## NaTaN$_{2}$ (space group R$\bar{3}$m)
r2SCAN+rVV10 results
volume: 11.8 Å³ per atom

## RbEuCu2Se4 (space group P4mm)
DFT (r2SCAN) results
volume: 23.1 Å³ per atom